Calculated properties

Sr2CaO3 (P-3m1), +2.4% biaxial strain in the (0001) plane by SevenNet-0 (machine-learned potential) (remark: without LO-TO splitting) → top zone-centre optical mode 400 cm-1
monoclinic ordered NiGe0.25Si0.75 (Pm, No. 6) by PET-OMat-S (machine-learned potential) (remark: without LO-TO splitting) → top zone-centre optical mode 393 cm-1